Simulation summary

compound; space group; case; theory; remark; result
Rh(CH2CHCH2)(CO) adsorbed on Si-terminated MnP-structured RhSi(011) (b < a < c) precovered with 15.2 Si nm⁻²; -; cell cross-section 1.58 nm^2; optB88-vdW//rev-vdW-DF2; the same calculation in rev-vdW-DF2 missed its lab check on clean surfaces; formation energy (against Rh(s), CH4(g), H2O(g) and H2(g)) 3.43 eV
ferroelectric orthorhombic HfO2; -; tantalum-lanthanum pair (Ta_{Hf}–La_{Hf}), charge +1, spin 1/2, about C1 symmetry, nucleus: Hf with 7 O at 2.02 to 2.24 Å, 2.09 Å from the atom with the most spin; r2SCAN on HSE06 geometries; "a lower, rearranged state exists; the electron may be partly the host's own; the isotropic part lacks core polarization"; "isotropic ¹⁷⁷Hf hyperfine coupling a -21.7 MHz; axial ¹⁷⁷Hf hyperfine coupling b (A∥ = a + 2b) -0.82 MHz"
N loss from HCN* to give CH* and N* on the Si-terminated (112) facet of tetragonal-phase WSi2 already covered by 12.1 N adatoms per nm²; -; cell cross-section 1.24 nm^2; r2SCAN+rVV10//rev-vdW-DF2; "the same calculation in rev-vdW-DF2 missed its lab check on clean surfaces' barriers; the surface itself rearranges; the layer rearranges into a higher form than its reference, and a lower one may exist; the layer has a lower arrangement that the search missed; the barrier may be too high, as the path starts above the reactants' lowest state; the saddle has no imaginary mode on a rigid slab; counts from the reactant's rearranged layer; the top may be too high, as its layer is in a higher form than the reactant's; may include a further rebuilding of the surface; a lower path, on which other bonds change too, may exist; the barrier may be too low, as DFT didn't follow the whole path"; reverse activation barrier from the separately adsorbed products 2.56 eV
planar-constrained hexagonal h-Zn0.67Mg0.33O doped with Ge on 4.17% of cation sites and charge-balanced by 4.17% cation vacancies; -; fully relaxed, single Zn28Mg16Ge2O48 SQS; DFT-r2SCAN; not checked against measurements; energy relative to the wurtzite phase 22.1 meV per formula unit
cubic SrTiO3; Pm-3m; interstitial Pd; DD-RSH-CAM; "a lower state may be missing; this method missed its lab check on levels"; "zero phonon line (hole capture at charge +1) 3.17 eV; relaxation energy (hole capture at charge +1) 1.38 eV; mean phonon energy (hole capture at charge +1) 65 meV; lower bound on the Huang Rhys factor (hole capture at charge +1) 21.2; classical barrier to nonradiative capture (hole capture at charge +1) 0.58 eV; emission peak if radiative (hole capture at charge +1) 1.79 eV"
monoclinic ZrO2; P21/c; yttrium-nitrogen pair (Y_{Zr}–N_{O}), charge -1, spin 1/2, on the O site with 4 Zr at a mean 2.21 Å, about C1 symmetry, nucleus: O with 3 Zr at 2.13 to 2.24 Å and 1 Y at 2.29 Å, 2.81 Å from the atom with the most spin; r2SCAN on HSE06 geometries; "this charge is never the stable one; in a test radical the isotropic part was over 25% off the all-electron value"; "isotropic ¹⁷O hyperfine coupling a -5.93 MHz; axial ¹⁷O hyperfine coupling b (A∥ = a + 2b) -4.17 MHz"
α-Al2O3; R-3c; nitrogen-magnesium pair (N_{O}–Mg_{Al}), charge +3, C1 symmetry, local vibrational mode: the highest of 2; HSE06 at r2SCAN's lattice; its lab check passed, but had no case like this; harmonic wavenumber 1201 cm-1
rutile GeO2; P42/mnm; Sc on Ge's site, charge 0, spin 1/2, about Cs symmetry, nucleus: Ge with 6 O at 1.83 to 1.97 Å, 1.97 Å from the atom with the most spin; DFT-HSE06; the isotropic part lacks core polarization; "principal ⁷³Ge hyperfine value (smallest in size) 6.16 MHz; principal ⁷³Ge hyperfine value (middle in size) 6.37 MHz; principal ⁷³Ge hyperfine value (largest in size) 6.78 MHz"
amorphous In-Zn oxide (In:Zn = 1:2); -; "Zn atom (bonded to 4 O; 2.95 Å from the defect) at interstitial H (charge -1; as H on metal; nearest metals Zn at 1.8 Å, In at 2.0 Å, In at 2.1 Å, Zn at 2.9 Å and Zn at 2.9 Å)"; DFT-r2SCAN; "such values missed their lab check; a learned potential made the glass; usually not the lowest form at this charge; includes a lasting rearrangement of the glass; the sign means little, as η is near 1"; "quadrupole coupling C_Q of ⁶⁷Zn 25.5 MHz; field-gradient asymmetry η 0.98"
Sc-doped polar orthorhombic HfO2 (Pca2₁) with Sc on 12.5% of cation sites and charge-compensating vacancies on 3.12% of O sites; -; +2% biaxially strained (111) film, disorder represented by a single Hf28Sc4O62 SQS, concerted polarization flip via Pbcm as the oxygens pass between cations from one side of their plane to the other; r2SCAN+rVV10; -; "mean travel of the anions relative to the cations 0.732 Å; effective charge of an anion over its travel -2.01 e"
bare (111)-oriented rhodium surface; -; "C atom (in C5H7CuO2; bonded to O and 2 C; one of 2 alike) of the adsorbed product of the step Cu(acac)2 → Cu(acac)* + acac*, θ = 1.01 nm⁻²"; PBEsol ΔSCF on r2SCAN+rVV10 geometries; "not checked against measurements; the product may have lower forms"; core-level C 1s binding-energy shift (relative to C bonded to 4 H in gaseous CH4, after adding the adsorbate-free surface's work function) 0.38 eV
beta-Si3N4; -; rhodium interstitial, charge +2, spin 1/2, about Ci symmetry, nucleus: Si with 4 N at 1.72 to 1.76 Å, 3.5 Å from the atom with the most spin, mean of 2 alike; DD-PBE0 on HSE06 geometries; the isotropic part lacks core polarization; "isotropic ²⁹Si hyperfine coupling a 3.54 MHz; axial ²⁹Si hyperfine coupling b (A∥ = a + 2b) -0.34 MHz"
rhombohedral NbLiO3; R3c; palladium interstitial; r2SCAN with HSE06 band edges; "a lower state may be missing; less sure for a partly filled d or f shell; the host's gap is unsure; the guest may have taken a host atom's site"; "transition level above valence band (+2/0) 3.41 eV; transition level below conduction band (+2/0) 1.62 eV"
Si0.5Ge0.5(100)-(2×1), with one Cl on each dimer atom; -; one impact of a neutral 50 eV Ar atom, incident along the normal, aimed at a point 0.1 Å from the highest Si atom, on a line that passes 0.64 Å from Cl 1.9 Å above the top and 0.10 Å from Si at the top, slab at 0 K, at the moment of the greatest force on the projectile; r2SCAN molecular dynamics; "the slab is thin for this impact; one trajectory, not a mean"; depth of the projectile (below the host's highest atom, negative above it) -2.98 Å
zinc-blende GaP; F-43m; Hf on Ga's site, charge +1, atom: P with 4 Ga at 2.36 Å, 4.5 Å from the defect; PBEsol ΔSCF on r2SCAN geometries; "such values missed their lab check, which had only other elements; one k-point can split like atoms by about 0.3 eV"; core-level P 2p binding-energy shift (relative to the perfect crystal) 0.26 eV
reaction Al(iPr-amd)(C2H5)2* → Al(iPr-amd)(C2H5)* + C2H5* on Al/Cu-terminated η2-CuAl(001) (axes b < c < a); -; iPr-amd: N,N'-diisopropylacetamidinate; r2SCAN+rVV10//rev-vdW-DF2; this method puts whole depositions too far uphill; reaction energy (each species adsorbed separately) -1.27 eV
adsorbate-free β-Ga2O3(010); -; "N atom (in C2H6N; bonded to 2 C, and to 2 Ga of the surface) of reacted SiMe2(NMe2)2 (split into C4H12NSi (on Ga and O) and C2H6N (on Ga)), θ = 0.73 nm⁻²"; r2SCAN ΔSCF on r2SCAN+rVV10 geometries; "its lab check passed, but had no case like this; the surface is metastable, as it has a lower form; other products may be lower"; core-level N 1s binding energy (from the vacuum level of the adsorbate-free surface, calibrated to one measured line) 404.98 eV
the reaction Ru(C6H6)(chd)* → Ru(C6H6)* + chd* on Al-terminated RuAl(100) precovered with 1.9 CH3CH(CH2)CH3 per nm²; -; 1.61 nm² cell, chd: 1,3-cyclohexadiene; r2SCAN+rVV10//rev-vdW-DF2; "the same calculation in rev-vdW-DF2 missed its lab check on clean surfaces' barriers; no saddle, and the path may rise further"; "energy of the proposed path's top above the adsorbed reactant 3.13 eV; energy of the proposed path's top relative to the gas-phase reactant 2.47 eV"
Tm-doped tetragonal (P42/nmc) HfO2 with Tm on 12.5% of cation sites and compensating vacancies on 3.12% of O sites; -; fully relaxed, single Hf28Tm4O62 SQS; HSE06 on r2SCAN+rVV10 geometries; "the same calculation in r2SCAN+rVV10 missed its lab check; the tetragonal cell is distorted, and is tetragonal only on average"; energy relative to the polar Pca21 phase -8.8 meV per formula unit
F⁻-assisted hydrolysis of the Si–O bond in Si(OSiH3)3-OH (SiO2 cluster model) in aqueous solution; -; 3 additional explicit H₂O, etchant at 1 mol L⁻¹, associative reaction path; LC-ωPBE-D3(BJ)/SMD//B3LYP-D4; this method missed its lab check; "Gibbs energy barrier at 25 °C (largest rise from the reactants or any minimum reached first) 72.3 kJ/mol; log10 of the Eyring rate per bond in s⁻¹ (25 °C, 1 mol/L of etchant) 0.1"
low quartz (SiO2); -; magnesium-fluorine pair (Mg_{Si}–F_{O}), spin state with total moment 1 μB for defect charge 0 and 0 μB for defect charge -1; DFT-HSE06; such values missed their lab check; emission width at 0 K (electron capture at charge 0) 0.65 eV
the gas-phase ligand exchange Hf(N(CH3)2)3Cp + AlCl3 → Hf(N(CH3)2)3Cl + AlCpCl2; -; -; r2SCAN-D4//ωB97X-D3(BJ); "not checked against measurements; the saddle lies below the separated products"; activation enthalpy at 298 K (from separated reactants, singlet path) -57.6 kJ/mol
Mo3Si; Pm-3n; boron trapped by the silicon vacancy, vacancy creation plus B insertion beside 12 Mo, B2H6 dissociating to supply B and give off H2, removed Si at the pure element's chemical potential; PBEsol on rescaled r2SCAN geometries; not checked against measurements; "solution energy (without zero-point energy) 2.02 eV; solution energy (with zero-point energy from r2SCAN) 1.64 eV"
bare Ge(001)-2×1 surface; -; "reaction AsH3(g) → AsH2* + H* (dissociative adsorption; AsH2 goes to the Ge atom and H to the P atom) at the two atoms of one dimer (bare Ge and bare P), periodic surface cell, 2.56 nm²"; r2SCAN+rVV10; -; "zero-point correction to the transition-state energy (relative to the separated reactants) -0.03 eV; zero-point correction to the reaction energy (from the separated reactants to the product) 0.07 eV"